Computed values

| Formula | Symmetry | Method | Formation energy from the elements [eV atom⁻¹] |
|---|---|---|---|
| tetragonal platinum selenide PtSe | P42/m | PBEsol | -0.28 |
| Ba4BiAs | Cmcm | PET-OMAD-S (machine-learned potential) | -0.79 |